Simulation summary

formula & system & theory & remark & result \\
\hline
near-interfacial nitrogen vacancy in the Si3N4/GaN(1-100) system & interface 2, depth 3.5 Å into a-Si3N4, 3 silicon neighbors & HSE & one site in one model; this method missed its lab check & isotropic 29Si hyperfine parameter at the most spin-polarized atom in charge state 0 -766.9 MHz \\
H-containing N_Si complex near the SiO2/Si(001) interface (model no. 3) & 0.8 Å deep in a-SiO2, measured from interface 1 & HSE & one site in one model; this method missed its lab check & isotropic 29Si hyperfine parameter at the most spin-polarized atom in charge state -1 -335.5 MHz \\
O vacancy near the interface of Al2O3 on SiO2 on Si(001) & bottom Si(001)/a-SiO2 interface #4, 1.4 Å into the a-SiO2, site bonded to 2 Si & HSE & one site in one model; this method missed its lab check & isotropic 29Si hyperfine parameter at the most spin-polarized atom in charge state +1 -1133.0 MHz \\
oxygen vacancy near the interface of a HfO2/SiO2 bilayer on (001)-oriented Si0.75Ge0.25 strained to the lattice parameter of Si & in amorphous SiO2, 2.5 Å from interface 1, where the upper (001) face of Si0.75Ge0.25 meets SiO2, with 2 bonds to Si & HSE & one site in one model; this method missed its lab check & isotropic 29Si hyperfine parameter at the most spin-polarized atom in charge state +1 -1175.9 MHz \\